DFT results

Zr2ScB4C (space group P63/mmc)
functional: DFT-r2SCAN
shear modulus: 204 GPa
Young's modulus: 465 GPa

niobium molybdenum nitride (NbMoN) (space group P4/nmm)
functional: DFT-r2SCAN
shear modulus: 172 GPa
Young's modulus: 435 GPa

CsB3Se5 (space group P21/c)
functional: DFT-r2SCAN
shear modulus: 16 GPa
Young's modulus: 40 GPa

cesium iron arsenide (CsFe2As2) (space group I4/mmm)
functional: DFT-r2SCAN
shear modulus: 25 GPa
Young's modulus: 60 GPa

manganese palladium oxide (MnPdO4) (space group Fdd2)
functional: r²SCAN+U
shear modulus: 117 GPa
Young's modulus: 298 GPa

Cu-Be-Zn compound Cu6Be6Zn (space group I4/mmm)
functional: DFT-r2SCAN
shear modulus: 74 GPa
Young's modulus: 191 GPa

TaAsO6Te (space group P21)
functional: r²SCAN+rVV10
shear modulus: 34 GPa
Young's modulus: 81 GPa

Al2ZnGeSb4 (space group Pmn21)
functional: r²SCAN+rVV10
shear modulus: 32 GPa
Young's modulus: 80 GPa

sodium niobium oxide (NaNbO3) (space group Pc)
functional: DFT-PBEsol
shear modulus: 51 GPa
Young's modulus: 131 GPa

Bi4(O2)F10 (space group P-1)
functional: r²SCAN+rVV10
shear modulus: 34 GPa
Young's modulus: 83 GPa

Ac2MnO4 (space group P42/ncm)
functional: DFT-r2SCAN
shear modulus: 45 GPa
Young's modulus: 119 GPa

Al2VS4 (space group P-3m1)
functional: r²SCAN+rVV10
shear modulus: 24 GPa
Young's modulus: 60 GPa

Cu2Be13Te14 (space group Pm)
functional: DFT-r2SCAN
shear modulus: 40 GPa
Young's modulus: 98 GPa

LiMgGa2AlTe4 (space group P21/c)
functional: r²SCAN+rVV10
shear modulus: 17 GPa
Young's modulus: 46 GPa

CsCuHg5As4Se12 (space group I-4)
functional: r²SCAN+rVV10
shear modulus: 12 GPa
Young's modulus: 31 GPa

magnesium iridium gold antimonide (Mg2IrAuSb2) (space group P-4m2)
functional: r²SCAN+rVV10
shear modulus: 38 GPa
Young's modulus: 102 GPa

Cu-Ag-Sn compound Cu2Ag2Sn (space group R-3m)
functional: r²SCAN+rVV10
shear modulus: 25 GPa
Young's modulus: 69 GPa

zirconium nitride (Zr6N5) (space group I4/mmm)
functional: DFT-r2SCAN
shear modulus: 102 GPa
Young's modulus: 266 GPa

molybdenum carbide (MoC) (space group I41md)
functional: DFT-r2SCAN
shear modulus: 258 GPa
Young's modulus: 627 GPa

SiB2C4SOClF27 (space group P1)
functional: r²SCAN+D4
shear modulus: 2 GPa
Young's modulus: 6 GPa

MgSi7C7 (space group P3m1)
functional: DFT-r2SCAN
shear modulus: 177 GPa
Young's modulus: 412 GPa

InSn4Sb5 (space group R3m)
functional: r²SCAN+rVV10
shear modulus: 26 GPa
Young's modulus: 66 GPa

tungsten molybdenum oxide (WMoO6) (space group Pc)
functional: DFT-r2SCAN
shear modulus: 41 GPa
Young's modulus: 93 GPa

platinum germanide (PtGe2) (space group Pnnm)
functional: DFT-r2SCAN
shear modulus: 61 GPa
Young's modulus: 158 GPa